Simulation summary

Crystal, Space group, Case, Theory, Remark, Surface energy [J/m²]
B2 iron rhodium, "Pm-3m, No. 221", "(110) slab, 6.4 Å film", PET-OMat-S (machine-learned potential), -, 1.94
orthorhombic palladium disulfide, -, "(010) slab, 8.4 Å film", DFT-PBE, doubtful: it includes the strain energy of another functional's geometry, 0.53
trigonal AlGa3As4, "P3m1, No. 156", "(11-20) slab, 8.0 Å film", PET-OMAD-S (machine-learned potential), -, 0.62
hexagonal titanium aluminide, "P-6m2, No. 187", "(11-20) slab, 5.8 Å film", DFT (LDA), doubtful: it includes the strain energy of another functional's geometry, 1.69